Calculated properties

Cd2TeSe [No. 115], Te on the Cd site, in the growth that favours it most
functional: r²SCAN+rVV10 with HSE06 band edges
remark: further charges may be stable
defect formation energy at the valence band maximum (q = +2): 0.85 eV
defect formation energy at the valence band maximum (q = +1): 0.99 eV
defect formation energy at the valence band maximum (q = 0): 1.49 eV

MoW3Se4S4 (0001) surface [No. 187], top layer S, then W, S, Se and Mo, from the bulk band edges
functional: r²SCAN+rVV10
E_vac − E_CBM: 4.36 eV

NbAlSr4O8 [No. 14], Al on the Nb site
functional: HSE06 hybrid DFT
transition level ε(2-/0) measured from the VBM: 1.63 eV
transition level ε(2-/0) measured down from the CBM: 2.98 eV

Pb2B2O5 [P1], Tl on Pb's site, site 1a at 0.57 0.95 0.86
functional: r²SCAN with HSE06 band edges
unpaired-spin count for q = +1: 0.00
unpaired-spin count for q = 0: 1
unpaired-spin count for q = -1: 0.00

AuSb2F12 [P-1], (101) surface, ending in 2 F over F, from the bulk band edges
functional: HSE06 hybrid DFT
E_vac − E_CBM: 7.03 eV

PtSnS4 [P2/m], (001) surface, ending in S over S and PtSn
functional: r²SCAN+rVV10
change in distance of the outermost S atoms from the slab midplane on relaxation: 0.00 Å

SnCaBa (101) surface [No. 62], top layer BaSn, then Ba, from the bulk band edges
functional: HSE06 hybrid DFT
E_vac − E_VBM: 2.80 eV

IrCr2Te6 [No. 12]
functional: r²SCAN+rVV10
layer exfoliation energy: 28.5 meV Å⁻²
E_exfoliation: 124 meV atom⁻¹
E_exf (unrelaxed layer): 38.4 meV Å⁻²
density of states D(E_F) of the free-standing layer: 0.43 per eV per atom
work function W of the 2D sheet: 5.38 eV

Mg2AsN3 [No. 36], electron self-trapping
functional: r2SCAN meta-GGA
remark: no self-trapped carrier was found
polaron binding energy: 0.00 eV

Ba3AlB3O9 [No. 148], Si-for-Al substitution, site 3b at 0 0 0.5
functional: DD-RSH-CAM
transition level ε(-/+) measured from the VBM: 6.87 eV
transition level ε(-/+) measured down from the CBM: 1.39 eV

CaVxSn1−xO3 (x = 0.875) [No. 62], random mixed crystal
functional: r²SCAN+U
mean V–O NN distance: 1.94 Å
mean Sn–O NN distance: 2.03 Å

Ba3Nb2O18P4 [No. 2], C-for-O substitution, site 2i at 0.05 0.19 0.22
functional: r²SCAN with HSE06 band edges
remark: further charges may be stable
unpaired-spin count for q = +4: 0.00
unpaired-spin count for q = +2: 0.00
unpaired-spin count for q = +1: 1
unpaired-spin count for q = -1: 1
unpaired-spin count for q = -2: 0.00

GeSi7 [No. 215], In-for-Ge substitution, in the growth that favours it most
functional: r²SCAN with HSE06 band edges
defect formation energy at the valence band maximum (q = 0): 1.77 eV
defect formation energy at the valence band maximum (q = -1): 1.82 eV

BeSiAsP [No. 9], Ni-for-Be substitution
functional: HSE06 hybrid DFT
acceptor ionization energy (-/0): 1.10 eV
transition level ε(-/0) measured down from the CBM: 0.62 eV

Zr9S2 [No. 141], neutral S vacancy, S-rich
functional: r2SCAN meta-GGA
defect formation energy without geometry optimisation: 5.10 eV
total moment difference (final − initial): 0.0 μB

Co2NbB [No. 14], interchange of one B atom and one Co atom, charge: 0
functional: r2SCAN meta-GGA
antisite pair formation energy (nearby sites): 2.81 eV

tribarium silicate (Ba3SiO5) [No. 140], O vacancy, site 4c at 0 0 0
functional: r²SCAN with HSE06 band edges
remark: further charges may be stable
full width at half maximum of the emission band at 300 K for hole capture at charge +1: 0.52 eV

GeTe1−xSex (x = 0.067) [No. 160], random mixed crystal
functional: r²SCAN+rVV10
formation energy from the elements: -0.05 eV/atom

beta-beryllium oxide, Li-for-Be substitution
functional: DD-RSH-CAM
remark: further charges may be stable
acceptor ionization energy (-/0): 2.63 eV
transition level ε(-/0) measured down from the CBM: 8.71 eV

Ga3AlP4 [P-43m], (110) surface, ending in Ga2P2 over GaAlP2, from the bulk band edges
functional: HSE06 hybrid DFT
E_vac − E_CBM: 3.62 eV

P-copper(I) tetrathiomolybdate, F-for-S substitution
functional: r²SCAN+rVV10 with HSE06 band edges
unpaired-spin count for q = +1: 0.00
unpaired-spin count for q = 0: 1

TiSrSiO5 [No. 15], Ti vacancy, in the growth that favours it most
functional: r²SCAN with HSE06 band edges
remark: further charges may be stable
defect formation energy at the valence band maximum (q = -4): 14.65 eV

sodium zinc phosphate (NaZnPO4) [No. 14], Pm-for-Na substitution
functional: r²SCAN with HSE06 band edges
remark: further charges may be stable
full width at half maximum of the emission band at 300 K for hole capture at charge 0: 0.68 eV

ZrAl3-type InPd3, neutral Pd vacancy, site 4d at 0 0.5 0.25, Pd-rich
functional: r2SCAN meta-GGA
ΔE_f: 1.12 eV